Relaxed structures from a DFT study of Mg on Ga's site at the P core of the 30° Shockley partial in GaP (F-43m)

They can include metastable forms and reference structures, such as a clean host or a free molecule. Learned potentials proposed many of the starting structures, and made any amorphous part.

The defect in the dipole's cell (Ga287MgP288, charge -2, net moment 1 μB), relaxed in r2SCAN:
576
Lattice="20.6184 -18.908 0.9328 19.5518 18.908 -0.8187 0 0 15.4207" pbc="T T T"
P 12.013 9.043 -0.344
Ga 27.624 9.836 -0.271
P 16.536 5.898 -0.179
Ga 25.442 6.676 -0.195
P 18.74 9.034 -0.154
P 25.414 9.029 -0.196
Ga 14.256 9.822 -0.223
P 14.282 12.188 -0.196
Ga 23.287 3.533 -0.094
P 23.224 5.89 -0.145
Ga 18.765 6.676 -0.145
Ga 20.967 9.817 -0.146
P 20.969 12.172 -0.108
Ga 16.524 12.969 -0.12
Ga 23.192 12.962 -0.131
P 23.213 15.31 -0.053
P 16.581 15.329 -0.035
Ga 18.822 16.131 -0.004
Ga 12.493 -2.813 0.234
Ga 25.822 -2.746 0.227
P 28.166 -6.667 0.388
Ga 10.326 -6.082 0.42
P 10.36 -3.781 0.405
P 30.423 -3.445 0.388
Ga 30.406 -5.833 0.48
P 8.072 -6.737 0.581
Ga 5.867 -2.774 0.7
Ga 32.693 -2.7 0.83
P 5.972 -0.459 0.968
Ga 3.835 0.378 0.977
P 39.599 -0.409 1.081
Ga 37.413 0.398 1.13
P 32.868 -0.354 1.235
P 4.087 2.749 1.197
Ga 6.378 3.498 1.328
P 6.394 5.887 1.349
Ga 33.165 3.602 1.447
P 9.31 -0.637 1.499
P 33.203 5.95 1.481
Ga 8.642 6.661 1.508
P 10.992 2.685 1.635
P 30.952 2.886 1.611
Ga 28.76 6.728 1.61
P 28.748 9.068 1.63
Ga 10.893 9.864 1.557
Ga 13.206 3.525 1.723
P 13.166 5.894 1.655
P 26.559 5.9 1.724
Ga 15.4 6.678 1.734
P 15.387 9.042 1.717
Ga 24.307 9.825 1.74
P 24.404 2.748 1.838
P 17.732 2.751 1.829
Ga 19.95 3.535 1.843
Ga 26.613 3.54 1.777
P 19.889 5.893 1.79
Ga 22.112 6.677 1.783
P 22.085 9.034 1.777
Ga 17.621 9.822 1.771
P 17.634 12.183 1.808
P 24.307 12.177 1.775
Ga 19.866 12.971 1.829
P 28.884 -0.389 1.881
Ga 11.36 0.336 1.907
Ga 24.53 0.389 1.935
P 19.908 15.33 1.913
Ga 22.136 16.137 1.898
P 15.695 -0.401 1.975
P 22.319 -0.402 1.968
Ga 17.886 0.394 1.961
P 18.004 -16.141 2.13
Ga 20.233 -15.346 2.108
P 20.231 -3.543 2.097
Ga 15.786 -2.76 2.099
Ga 22.453 -2.759 2.104
P 20.297 -12.982 2.174
Ga 15.866 -12.183 2.224
Ga 22.533 -12.2 2.194
P 15.869 -9.827 2.241
P 22.551 -9.835 2.209
Ga 18.09 -9.044 2.202
P 18.067 -6.685 2.178
P 24.776 -6.688 2.222
Ga 13.622 -5.928 2.232
Ga 20.289 -5.903 2.167
P 13.593 -3.574 2.171
P 26.969 -3.534 2.196
Ga 29.202 -2.708 2.239
Ga 30.938 0.628 2.243
Ga 24.788 -9.053 2.259
Ga 27.013 -5.896 2.29
Ga 9.228 -2.89 2.255
P 29.28 -9.861 2.392
Ga 11.432 -9.103 2.35
P 11.43 -6.771 2.352
P 31.532 -6.662 2.442
Ga 6.971 -5.916 2.529
P 6.982 -3.573 2.594
Ga 33.784 -5.909 2.655
P 33.835 -3.546 2.74
Ga 36.102 -2.777 2.837
P 2.685 -0.405 2.877
Ga 0.51 0.4 2.924
P 36.33 -0.418 3.047
Mg 7.443 0.234 3.008
Ga 34.141 0.361 3.138
P 7.547 2.744 3.251
P 34.247 2.751 3.332
Ga 32.098 6.727 3.429
Ga 9.778 3.485 3.489
Ga 29.886 3.698 3.55
P 9.8 5.873 3.458
P 29.859 6.021 3.541
P 12.024 9.064 3.511
Ga 12.023 6.688 3.557
Ga 14.263 9.839 3.633
Ga 27.635 9.84 3.575
P 14.365 2.749 3.687
P 27.726 2.759 3.698
Ga 16.589 3.535 3.736
P 16.534 5.896 3.677
P 23.23 5.892 3.71
Ga 18.763 6.675 3.71
Ga 25.447 6.686 3.657
P 18.742 9.034 3.7
P 25.419 9.04 3.656
Ga 20.969 9.82 3.708
P 14.282 12.205 3.663
P 20.975 12.177 3.744
Ga 16.524 12.977 3.74
Ga 23.199 12.97 3.716
Ga 27.798 0.376 3.825
P 21.073 2.746 3.782
Ga 23.286 3.534 3.76
P 16.576 15.337 3.834
P 23.228 15.32 3.792
P 12.354 -0.421 3.913
P 18.995 -0.398 3.903
P 25.603 -0.403 3.9
Ga 14.537 0.392 3.866
Ga 21.201 0.388 3.887
Ga 18.819 16.136 3.859
P 21.331 -16.139 4.027
Ga 23.586 -15.356 4.05
P 16.896 -3.544 4.039
Ga 19.107 -2.756 4.015
Ga 16.903 -15.35 4.075
P 16.964 -12.984 4.137
P 23.647 -12.986 4.12
Ga 19.188 -12.197 4.109
P 19.201 -9.834 4.128
Ga 21.43 -9.051 4.132
P 21.411 -6.689 4.105
Ga 16.949 -5.902 4.105
Ga 23.642 -5.907 4.133
P 23.585 -3.548 4.056
Ga 12.453 -2.778 4.077
Ga 25.814 -2.754 4.09
Ga 25.897 -12.213 4.195
P 25.918 -9.837 4.198
Ga 14.758 -9.045 4.179
P 14.736 -6.692 4.161
P 28.17 -6.665 4.243
P 10.277 -3.613 4.224
P 30.437 -3.443 4.239
P 12.545 -9.839 4.27
Ga 28.161 -9.047 4.295
Ga 10.297 -5.952 4.26
Ga 30.411 -5.832 4.334
P 8.077 -6.725 4.423
Ga 5.88 -2.738 4.587
Ga 32.728 -2.732 4.674
Ga 31.003 0.625 4.724
P 5.899 -0.416 4.842
Ga 3.781 0.398 4.829
P 39.583 -0.404 4.966
Ga 37.384 0.395 5.021
P 4.081 2.763 5.038
P 33.05 -0.412 5.082
Ga 6.375 3.53 5.111
P 6.391 5.906 5.206
Ga 33.185 3.608 5.28
P 33.211 5.954 5.333
Ga 8.646 6.663 5.349
P 30.987 2.87 5.427
Ga 10.894 9.866 5.413
P 9.026 -0.527 5.536
P 10.976 2.709 5.474
P 13.164 5.896 5.509
Ga 28.756 6.745 5.491
P 28.744 9.086 5.495
Ga 13.195 3.525 5.58
Ga 26.605 3.548 5.613
P 19.887 5.891 5.645
P 26.557 5.909 5.58
Ga 15.398 6.679 5.589
Ga 22.11 6.675 5.637
P 15.388 9.043 5.57
P 22.082 9.032 5.631
Ga 17.624 9.822 5.626
Ga 24.304 9.82 5.595
P 24.3 12.171 5.627
P 29.059 -0.34 5.727
P 17.725 2.75 5.685
P 24.398 2.749 5.694
Ga 19.946 3.532 5.699
P 17.641 12.182 5.662
Ga 19.873 12.973 5.682
Ga 22.154 16.14 5.744
P 15.65 -0.397 5.819
P 22.299 -0.405 5.837
Ga 11.133 0.351 5.784
Ga 17.856 0.392 5.809
Ga 24.501 0.39 5.813
P 19.923 15.332 5.766
P 17.997 -16.142 5.99
Ga 20.228 -15.348 5.963
P 20.297 -12.983 6.03
Ga 22.534 -12.2 6.046
P 18.066 -6.685 6.036
Ga 20.288 -5.904 6.025
P 13.559 -3.552 6.019
P 20.228 -3.545 5.957
P 26.993 -3.517 6.049
Ga 15.762 -2.755 5.953
Ga 22.449 -2.761 5.963
Ga 15.872 -12.179 6.078
P 15.872 -9.823 6.098
P 22.554 -9.833 6.064
Ga 18.092 -9.043 6.059
Ga 24.792 -9.049 6.111
P 24.785 -6.681 6.076
Ga 13.608 -5.908 6.086
Ga 27.024 -5.885 6.143
Ga 9.146 -2.759 6.144
Ga 29.231 -2.676 6.087
P 29.282 -9.859 6.248
Ga 11.417 -9.056 6.2
P 11.4 -6.708 6.19
P 31.53 -6.66 6.301
Ga 6.966 -5.947 6.373
P 6.974 -3.614 6.441
Ga 33.781 -5.906 6.52
P 33.824 -3.542 6.619
Ga 36.087 -2.765 6.704
Ga 7.194 0.351 6.685
P 2.706 -0.402 6.754
Ga 0.528 0.404 6.799
P 36.261 -0.401 6.94
Ga 34.054 0.42 7.055
P 7.481 2.711 7.065
P 34.235 2.784 7.196
Ga 9.757 3.451 7.324
P 9.771 5.847 7.312
Ga 32.092 6.727 7.276
Ga 29.893 3.594 7.383
P 29.875 5.951 7.384
Ga 12.008 6.667 7.409
P 12.016 9.049 7.366
Ga 27.628 9.849 7.434
P 14.357 2.748 7.541
P 27.708 2.775 7.542
P 16.531 5.896 7.532
Ga 25.443 6.682 7.515
P 25.416 9.038 7.512
Ga 14.259 9.826 7.487
P 14.285 12.192 7.516
Ga 27.875 0.422 7.618
P 21.069 2.744 7.639
Ga 16.583 3.534 7.592
Ga 23.285 3.534 7.617
P 23.225 5.892 7.566
Ga 18.762 6.676 7.566
P 18.743 9.036 7.556
Ga 20.972 9.823 7.563
P 20.981 12.183 7.6
Ga 16.528 12.971 7.591
Ga 23.208 12.976 7.57
P 23.246 15.336 7.65
P 12.306 -0.417 7.742
P 25.663 -0.392 7.726
Ga 14.504 0.39 7.722
Ga 21.176 0.386 7.747
P 16.587 15.33 7.679
Ga 18.83 16.131 7.71
P 18.965 -0.4 7.757
P 21.337 -16.136 7.881
Ga 16.904 -15.346 7.935
Ga 23.589 -15.348 7.89
P 16.88 -3.542 7.89
P 23.595 -3.543 7.907
Ga 12.43 -2.77 7.942
Ga 19.095 -2.758 7.868
Ga 25.825 -2.746 7.937
P 16.965 -12.982 7.993
P 23.647 -12.981 7.978
Ga 19.19 -12.197 7.965
Ga 25.893 -12.2 8.046
P 19.206 -9.834 7.982
Ga 21.434 -9.051 7.987
Ga 14.75 -9.044 8.031
P 14.723 -6.688 8.011
P 21.417 -6.689 7.958
Ga 16.94 -5.901 7.959
Ga 23.648 -5.905 7.986
P 12.532 -9.828 8.113
P 25.916 -9.83 8.055
P 28.168 -6.666 8.1
Ga 10.279 -5.925 8.123
P 10.239 -3.576 8.083
P 30.424 -3.446 8.1
Ga 28.161 -9.048 8.15
Ga 30.407 -5.833 8.192
P 8.068 -6.72 8.282
Ga 5.923 -2.78 8.407
Ga 32.692 -2.7 8.541
P 6.098 -0.417 8.633
Ga 3.885 0.395 8.667
P 39.6 -0.41 8.817
P 32.863 -0.355 8.946
Ga 37.413 0.398 8.856
P 4.08 2.763 8.89
Ga 6.348 3.534 8.962
P 6.39 5.905 9.052
Ga 33.165 3.601 9.154
P 33.204 5.949 9.183
Ga 8.645 6.657 9.209
P 10.959 2.717 9.331
P 30.952 2.887 9.32
Ga 28.761 6.734 9.318
P 28.745 9.077 9.337
Ga 10.893 9.86 9.269
Ga 13.196 3.526 9.434
P 13.156 5.892 9.366
P 26.561 5.904 9.433
Ga 15.394 6.675 9.445
P 15.385 9.04 9.427
P 17.717 2.746 9.54
P 24.405 2.748 9.547
Ga 26.614 3.543 9.485
P 19.882 5.887 9.501
Ga 22.106 6.671 9.494
P 22.079 9.028 9.487
Ga 17.622 9.822 9.481
Ga 24.3 9.812 9.45
P 17.64 12.184 9.519
P 24.291 12.164 9.486
Ga 19.874 12.974 9.538
P 28.883 -0.39 9.591
Ga 11.211 0.39 9.646
Ga 24.533 0.39 9.641
Ga 19.941 3.528 9.554
P 19.928 15.334 9.624
Ga 22.164 16.136 9.606
P 15.613 -0.399 9.682
P 22.323 -0.404 9.672
Ga 17.83 0.389 9.667
P 18.007 -16.141 9.843
Ga 20.236 -15.346 9.818
P 20.233 -3.546 9.803
Ga 15.753 -2.756 9.808
Ga 22.454 -2.761 9.812
P 20.298 -12.983 9.887
Ga 15.868 -12.183 9.931
Ga 22.533 -12.2 9.904
P 15.871 -9.828 9.946
P 22.552 -9.835 9.921
Ga 18.092 -9.046 9.91
P 18.068 -6.687 9.883
P 24.778 -6.688 9.933
Ga 13.602 -5.909 9.941
Ga 20.291 -5.905 9.875
P 13.547 -3.551 9.874
P 26.971 -3.535 9.907
Ga 29.202 -2.708 9.949
Ga 24.788 -9.051 9.97
Ga 11.413 -9.049 10.05
P 11.388 -6.695 10.049
Ga 27.014 -5.897 10.001
Ga 30.935 0.629 9.953
P 29.281 -9.864 10.105
Ga 9.162 -2.901 10.081
P 9.173 -0.591 10.126
P 31.531 -6.665 10.154
Ga 6.956 -5.97 10.236
P 6.956 -3.631 10.31
Ga 33.784 -5.911 10.366
P 33.834 -3.548 10.451
Ga 36.101 -2.779 10.547
P 2.763 -0.403 10.587
Ga 0.556 0.398 10.638
Ga 7.148 0.417 10.627
P 36.319 -0.42 10.761
Ga 34.133 0.361 10.85
P 7.47 2.748 10.922
P 34.247 2.751 11.04
Ga 32.097 6.727 11.123
Ga 9.765 3.442 11.207
P 9.77 5.838 11.176
P 29.858 6.021 11.248
P 12.013 9.044 11.223
Ga 29.885 3.699 11.258
Ga 12.007 6.661 11.271
Ga 14.255 9.827 11.344
Ga 27.634 9.825 11.289
P 14.346 2.737 11.4
P 27.726 2.759 11.406
Ga 16.579 3.526 11.45
P 16.525 5.888 11.388
P 23.228 5.889 11.419
Ga 18.757 6.671 11.422
Ga 25.446 6.681 11.367
P 18.739 9.031 11.411
P 25.416 9.034 11.367
Ga 20.968 9.818 11.419
P 14.278 12.196 11.373
Ga 16.522 12.972 11.449
Ga 23.204 12.967 11.434
Ga 27.798 0.376 11.533
P 21.072 2.744 11.489
Ga 23.286 3.531 11.468
P 20.977 12.178 11.457
P 16.577 15.333 11.541
P 23.242 15.326 11.514
P 18.995 -0.402 11.585
P 25.603 -0.404 11.608
Ga 14.482 0.381 11.604
Ga 21.202 0.386 11.583
Ga 18.821 16.133 11.565
P 21.34 -16.14 11.738
P 16.893 -3.548 11.732
Ga 19.105 -2.759 11.715
P 12.253 -0.426 11.677
Ga 23.589 -15.355 11.758
Ga 16.904 -15.35 11.786
P 16.964 -12.985 11.846
P 23.648 -12.988 11.832
Ga 19.189 -12.198 11.82
P 19.202 -9.835 11.837
Ga 21.431 -9.052 11.843
P 21.412 -6.691 11.814
Ga 16.949 -5.905 11.806
Ga 23.642 -5.908 11.844
P 23.586 -3.549 11.764
Ga 12.438 -2.781 11.81
Ga 25.815 -2.754 11.8
Ga 25.894 -12.211 11.905
P 12.543 -9.838 11.949
P 25.917 -9.837 11.91
Ga 14.758 -9.048 11.879
P 14.735 -6.695 11.854
P 30.436 -3.444 11.95
Ga 28.161 -9.05 12.008
P 28.17 -6.668 11.954
Ga 10.281 -5.957 12.014
Ga 30.41 -5.834 12.045
P 10.253 -3.602 12.031
P 8.068 -6.741 12.141
Ga 5.919 -2.797 12.284
Ga 32.725 -2.733 12.384
Ga 30.998 0.626 12.434
P 6.066 -0.432 12.505
Ga 3.87 0.391 12.544
P 39.589 -0.406 12.659
Ga 37.387 0.396 12.722
P 33.043 -0.412 12.793
P 4.08 2.758 12.755
Ga 6.346 3.53 12.857
P 6.39 5.901 12.914
Ga 33.184 3.608 12.986
P 33.209 5.954 13.033
P 30.985 2.871 13.136
Ga 8.644 6.654 13.074
Ga 10.891 9.86 13.125
P 10.942 2.663 13.211
P 13.148 5.872 13.226
Ga 28.755 6.735 13.203
P 28.744 9.074 13.208
Ga 13.185 3.498 13.298
Ga 26.605 3.544 13.322
P 26.555 5.904 13.29
Ga 15.387 6.665 13.301
Ga 22.109 6.671 13.346
P 15.381 9.032 13.281
P 22.079 9.026 13.342
Ga 17.618 9.815 13.336
Ga 24.3 9.809 13.307
P 24.291 12.159 13.347
P 29.056 -0.34 13.437
P 17.73 2.747 13.391
P 24.397 2.747 13.403
Ga 19.95 3.531 13.407
P 19.887 5.889 13.354
P 17.636 12.176 13.371
Ga 19.869 12.968 13.394
P 15.697 -0.409 13.497
P 22.3 -0.406 13.538
Ga 17.889 0.391 13.496
Ga 24.5 0.388 13.52
P 19.917 15.328 13.473
Ga 22.147 16.134 13.464
P 18.001 -16.142 13.7
Ga 20.235 -15.349 13.677
P 20.297 -12.984 13.741
P 18.066 -6.686 13.739
Ga 20.288 -5.904 13.731
P 13.585 -3.577 13.716
P 20.229 -3.546 13.659
Ga 15.782 -2.766 13.655
Ga 22.449 -2.761 13.669
Ga 11.18 0.332 13.672
Ga 15.871 -12.18 13.784
Ga 22.534 -12.202 13.762
P 15.871 -9.825 13.801
P 22.553 -9.835 13.775
Ga 24.791 -9.051 13.825
Ga 18.091 -9.044 13.765
P 24.784 -6.683 13.787
Ga 13.623 -5.933 13.789
P 26.991 -3.517 13.759
Ga 29.229 -2.676 13.798
Ga 11.43 -9.106 13.895
P 11.428 -6.772 13.885
Ga 27.022 -5.885 13.854
P 29.28 -9.867 13.961
P 31.528 -6.665 14.011
Ga 9.171 -2.924 14.039
Ga 6.959 -5.978 14.093
Ga 33.779 -5.909 14.229
P 6.956 -3.644 14.179
P 33.822 -3.545 14.327
Ga 36.085 -2.765 14.41
P 2.725 -0.407 14.437
Ga 0.542 0.4 14.477
Ga 7.067 0.356 14.521
P 36.258 -0.401 14.64
P 9.193 -0.636 14.686
Ga 34.052 0.423 14.761
P 7.465 2.706 14.791
P 34.233 2.788 14.904
P 9.767 5.832 15.034
Ga 32.096 6.708 14.984
Ga 9.761 3.433 15.078
Ga 29.891 3.59 15.095
P 29.875 5.945 15.096
Ga 12.004 6.659 15.127
Ga 27.872 0.42 15.33
P 14.378 2.744 15.253
P 21.073 2.744 15.347
P 27.706 2.772 15.253
Ga 16.597 3.54 15.3
P 25.658 -0.393 15.437
Ga 14.651 0.396 15.422
P 12.514 -0.448 15.466
P 18.984 -0.4 15.457
Ga 21.189 0.386 15.452
P 21.342 -16.14 15.594
Ga 23.595 -15.358 15.63
Ga 16.903 -15.344 15.644
P 16.896 -3.548 15.595
P 23.592 -3.542 15.617
Ga 19.106 -2.758 15.575
P 16.962 -12.98 15.702
P 23.649 -12.989 15.689
Ga 19.188 -12.196 15.675
P 19.202 -9.832 15.692
Ga 14.755 -9.056 15.739
Ga 21.431 -9.05 15.697
P 14.735 -6.701 15.718
P 21.414 -6.687 15.668
Ga 16.948 -5.907 15.666
Ga 23.645 -5.904 15.697
Ga 25.896 -12.213 15.771
P 12.541 -9.854 15.819
P 25.917 -9.838 15.766
Ga 28.159 -9.048 15.862
